DFT results

r2SCAN gives wurtzite GaN with Zn on 8.33% of the cation sites and Ti on 8.33% of the cation sites ((0001) film at -2% biaxial strain, one quasi-random Ga40Zn4Ti4N48 cell, uniform polarization reversal through the layered hexagonal structure) (remark: the same calculation in r2SCAN+rVV10 missed its lab check; real films switch at far lower fields) an E_c (intrinsic, max. path slope, forward) of 44.8 MV/cm and a backward intrinsic coercive field (maximum-slope estimate from the switching path) of 43.8 MV/cm.
r2SCAN gives a Si–N defect pair (Si_La–N_O) in A-lanthanum oxide (charge -2, on the O site with 6 La at 2.73 Å, atom: Si with 2 O at 1.76 Å, 1 N at 1.81 Å and 4 La at 3.20 to 3.25 Å, part of the defect) a Si Bader charge q (ground state) of 1.78 e.
PBEsol at r2SCAN's lattice predicts that P on N's site next to interstitial N in wurtzite GaN (P63mc) (charge -1, C1 symmetry, local vibrational mode: the highest of 3 found about its light atoms, shared by the defect's P and N) has a harmonic wavenumber ν̃ of 926 cm^-1.
PW6B95-D3(BJ)//ωB97X-D3(BJ) predicts that the gas-phase oxidative addition Rh(EtCp) + Cl2 → Rh(EtCp)Cl2 (remark: the same calculation in ωB97M-V missed its lab check on transition metals' reaction enthalpies) has an enthalpy change from reactants to products at 298 K of -446.0 kJ mol⁻¹.
r2SCAN+rVV10 predicts that the band of the symmetric Si-Cl stretch of Cl bonded to Si (mixed with the skeletal bend at Si bonded to two Cl, O and Si; Si-Si stretch of Si bonded to three Cl and Si; the 3rd highest in wavenumber of 3 such; one mode per cell) at the reacting site after the step O-H* + Si2Cl6 → O-Si(SiCl3)Cl2* + HCl (SiCl3 = trichlorosilyl) on a-InGaZnO4 surface at a coverage of 6.9 OH/nm² (simulation cell of 1.2 nm²) (remark: such values missed their lab check in r2SCAN+rVV10; one small patch, and a learned potential made the glass; the product may have lower forms) has a band position (harmonic approximation) of 366 cm^-1 and a harmonic vibrational frequency upon H-to-D isotopic substitution of 366 cm^-1.
r2SCAN gives an O atom (bonded to 1 In, 1 Ga and 1 Zn; to 2 In, 1 Ga and 1 Zn without the defect; 2.61 Å from the defect) at interstitial H (charge -1; as a hydroxyl; nearest metals Zn at 2.4 Å, In at 2.5 Å, In at 2.5 Å, Ga at 2.7 Å and Ga at 2.7 Å) in a-InGaZnO (In:Ga:Zn = 2:3:1) (remark: such values missed their lab check; a learned potential made the glass; metals trap two of the electrons, and in HSE06 such forms are almost never as stable as charge +1) a ¹⁷O quadrupole coupling constant (C_Q) of 4.57 MHz and an electric field gradient asymmetry parameter of 0.75.
RPBE//rev-vdW-DF2 gives SiH4 adsorbed on the CH3-precovered Si-terminated TaSi2(10-12) surface (7.9 CH3/nm²) (A = 1.53 nm²) (remark: the same calculation in rev-vdW-DF2 missed its lab check on clean surfaces; the surface itself rearranges; the layer rearranges into a higher form than its reference, and a lower one may exist; it may split as it lands; an adsorbed state may be short-lived; the layer has a lower arrangement that the search missed) a coverage-induced change in adsorption energy from the clean surface (positive if weaker) of 0.42 eV.
HSE06 gives a •Al≡N3 dangling bond with the Al replaced by Zn, near the interface of Si3N4 on polar-face Al0.25Ga0.75N (0.7 Å inside Al0.25Ga0.75N from interface 1, where its (0001) metal face meets Si3N4) (remark: one site in one model) a spin-only total magnetic moment of the supercell, charge state 0 of 0.00 μB, a nearest-neighbor distance of the Zn atom, to N, charge state 0 of 1.964 Å and an intrinsic atomic orbital charge, Zn atom, q = 0 of 1.44 e.